FePd (space group P63/mmc)
functional: DFT-PBEsol
near-Fermi-level density of states (DOS, window half-width ≈ 0.2 eV): 0.844 states/eV per atom
⟨vF⟩: 3.507 10⁵ m/s
DOS spin polarization near EF: -64.75 %
maximum local spin moment: 2.893 μ_B
experiment: FePd (CuAu type, P4/mmm): ordered moment 2.9 μB (for Fe, ordered state)

NbV₃Li₂O₈ (space group No. 166)
functional: revPBE
remark: doubtful: it includes the strain energy of another functional's geometry
formation enthalpy: -2.31 eV atom⁻¹

1T-chromium disulfide
functional: SevenNet-l3i5 (machine-learned potential)
remark: doubtful: it includes the strain energy of another functional's geometry
formation enthalpy: -0.54 eV atom⁻¹

NiCo₂VSi₂ (space group No. 11)
functional: DFT (LDA)
calculated E_gap: 0.00 eV

ordered NaCl₀.₅Br₀.₅ (space group No. 166)
functional: DFT-PBE
unit cell dimension a: 4.139 angstrom
c: 20.30 angstrom
ρ: 2.669 g/cm³
average nearest-neighbor distance: 2.904 angstrom
min. Br–1NN distance: 2.978 angstrom
longest Br–neighbour distance in the first coordination sphere: 2.978 angstrom

ordered GaP₀.₂As₀.₈ (space group No. 160)
functional: PET-OMat-S (machine-learned potential)
elastic constant C44: 35.47 GPa
νH: 0.237
theoretical Vickers hardness (Hv, empirical model): 6.026 GPa
longitudinal sound speed in the polycrystalline material: 4.881 km/s
aggregate shear-wave velocity VS: 2.866 km/s
Debye temperature from elastic constants: 331.6 K

platinum silicide (space group No. 198)
functional: DFT-r2SCAN
near-Fermi-level density of states (DOS, window half-width ≈ 0.2 eV): 0.196 states/eV per atom

CdCl2 (space group R-3m)
functional: PBE+D3(BJ)
lowest ω_opt(Γ) (< 0 if imaginary): 126.8 cm⁻¹
ε∞ (isotropic average): 3.470
direction-averaged n(0): 1.863
extraordinary minus ordinary refractive index: -0.164
experiment: refractive index 1.714 (at 589 nm, least principal value)